First-principles data

- oxygen vacancy with incorporated hydrogen near the interface between amorphous HfO2 and the amorphous Al2O3 beneath it, 1.9 Å from interface 1 on the amorphous HfO2 side: HISS (remark: one site in one model; the passivant doesn't stay bonded at the defect; a nearby site is lower; a lower state of another sort isn't counted; includes a wider rearrangement of the stack; the same calculation in HSE06 missed its lab check) (+3/+1) charge transition level above the a-HfO2 VBM 3.45 eV
- oxygen vacancy with incorporated nitrogen near the interface between amorphous HfO2 and the amorphous SiO2 beneath it, 1.5 Å from interface 1 on the amorphous SiO2 side: r²SCAN (remark: one site in one model; the same calculation in HSE06 missed its lab check) (+1/-1) charge transition level above the a-HfO2 VBM 1.00 eV